* α-quartz SiO2 (P3221), Sn on Si's site next to interstitial F, charge 0, spin 1/2, about C1 symmetry, nucleus: O with 1 Si at 1.68 Å and 1 Sn at 2.07 Å, with the most spin: PBEsol on HSE06 geometries (remark: HSE06, which gave the structure, may spread the hole too far) isotropic hyperfine parameter a for ¹⁷O -28.5 MHz, axial component of the ¹⁷O hyperfine tensor, (A∥ − A_iso)/2 -94.9 MHz, e²qQ/h for ¹⁷O -7.76 MHz, N↑ − N↓ in the atom's Voronoi cell 0.601 electrons
* polar orthorhombic hafnium(IV) oxide (#29), v_O, charge -1, spin 1/2, on the O site with 4 Hf at a mean 2.18 Å, about C1 symmetry, nucleus: O with 3 Hf at 2.04 to 2.13 Å, 4.41 Å from the atom with the most spin: DFT-HSE06 (remark: the electron may be partly the host's own) isotropic hyperfine parameter a for ¹⁷O -6.52 MHz, axial component of the ¹⁷O hyperfine tensor, (A∥ − A_iso)/2 -1.82 MHz, e²qQ/h for ¹⁷O 1.55 MHz, asymmetry parameter η 0.70, N↑ − N↓ in the atom's Voronoi cell 0.028 electrons, spin-up minus spin-down s occupation in the atom's PAW sphere 0.001 electrons